Within LAK on r2SCAN geometries, an In atom (neighbours O at 2.07, 2.13, 2.13, 2.17 and 2.17 Å; nearest metal Ga at 2.98 Å; 4.66 Å from the defect) at an O vacancy holding one H (charge 0; as H on metal; the missing O was bonded to 2 Ga and 1 Zn; nearest metals Zn at 1.7 Å, Ga at 1.7 Å, Ga at 2.7 Å, Ga at 3.6 Å and In at 3.8 Å) in low-density a-InGaZnO4 (ρ = 4.75 g/cm³) (remark: a learned potential made the glass; it may ionize in a larger cell; this form is never the stable one in HSE06) is found to have a net s spin on the atom (in its PAW sphere) of 0.003 electrons, a net p spin on the atom (in its PAW sphere) of -0.002 electrons and a net d spin on the atom (in its PAW sphere) of 0.000 electrons.